Calculated properties

BEEF-vdW gives the (110) Mg₃Zn₂Sn surface (space group P4/mmm) (9.4 Å thin film) an electronic density of states near the Fermi level (within about 0.2 eV) of 0.390 states/eV per atom.
DFT (r2SCAN) predicts that aluminum substituting for manganese (Al_Mn) in AlB2-type MnB₂ (space group P6/mmm) (1/8 substitution) (remark: not the ground state) has an electronic density of states near the Fermi level (within about 0.4 eV) of 0.356 states/eV per atom, an electron spin polarization in an energy window around E_F of 50.41 % and a maximum spin magnetic moment on a single atom of 3.158 μ_B.
r2SCAN+D3(BJ)+SOC gives a neutral Sc vacancy (next to 4 Ga and 4 Zn) in Sc3Zn2Ga (space group P4/mmm) (24-atom cell, from the pure elements) (remark: doubtful: it includes the strain energy of another functional's geometry) an energy of formation of 2.41 eV.
DFT (r2SCAN) predicts that the (100) Y₄ZnGa₃ surface (space group Imm2) (9.9 Å thin film) has an electronic density of states near the Fermi level (within about 0.2 eV) of 0.897 states/eV per atom.
MS-PBEl predicts that the (10-10) TaWN surface (space group P31m) (18.0 Å thin film) has an electronic density of states near the Fermi level (within about 0.2 eV) of 0.533 states/eV per atom.
PET-OMAD-S (machine-learned potential) predicts that Mg2Cd4Se3S2Te (space group Cm) has a formation enthalpy of -0.75 eV/atom.
r2SCAN+SOC predicts that silver substituting for indium (Ag_In) (4-fold site) in MgLa₂Zn₄In₃ (space group C222) (1/9 substitution) has an energy of substitution of 0.94 eV.
DFT (r2SCAN) gives iron substituting for nickel (Fe_Ni) (next to 6 Pt and 3 Y) in YPtNi (space group P31m) (1/9 substitution) an electronic density of states near the Fermi level (within about 0.4 eV) of 0.682 states/eV per atom, an electron spin polarization in an energy window around E_F of -15.15 %, a net spin magnetic moment per cell of 2.954 μ_B and a maximum spin magnetic moment on a single atom of 3.003 μ_B.
r2SCAN+D3(BJ) gives titanium substituting for niobium (Ti_Nb) in Cu₃Nb₂O₈ (space group P-1) (1/4 substitution) (remark: not the ground state) a net spin magnetic moment per cell of 5 μ_B and a maximum spin magnetic moment on a single atom of 0.672 μ_B.
hybrid DFT (HSE06) predicts that Nb2Ru (space group Fmmm) has a theoretical band gap E_g of 0.00 eV.
r2SCAN+D3(BJ) gives calcium substituting for lutetium (Ca_Lu) in Lu₂Ti₂O₇ (space group C2/m) (1/6 substitution) (remark: doubtful: the moment doesn't fit the electron count, so bands are partly filled on this k-mesh) a theoretical widest gap in the density of states around E_F of 4.111 eV and a theoretical E_gap (HOMO-LUMO) of 0.000 eV.
hybrid DFT (HSE06) predicts that a slab model of the (101) surface of VMo₄Si₃ (~11 Å thick, indexed on the ordered crystal's axes, outermost Mo replaced by Nb) has an electronic density of states near the Fermi level (within about 0.2 eV) of 0.541 states/eV per atom.
WC predicts that Mg5NiZn4 (space group P4/mmm) (remark: doubtful: it includes the strain energy of another functional's geometry) has a formation enthalpy of -0.06 eV/atom.
DFT (r2SCAN) gives CaGeTe₂ (space group R-3m) an a of 4.372 Å and a length of lattice vector c of 21.70 Å.
PET-OMat-S (machine-learned potential) gives beryllium substituting for zinc (Be_Zn) in ZnGa₂O₄ spinel (1/4 substitution) an energy of substitution of -1.30 eV.
vdW-DF-C09 predicts that the (11-20) PdNi₅ surface (space group P-6m2) (6.3 Å thin film) (remark: doubtful: it includes the strain energy of another functional's geometry) has a surface formation energy of 2.69 J/m².